Q: What does r²SCAN+rVV10 give for tetragonal BiGa3Hg3Li (P4mm)?
A: The density of states within about 0.2 eV of the Fermi level is 0.354 states/eV per atom.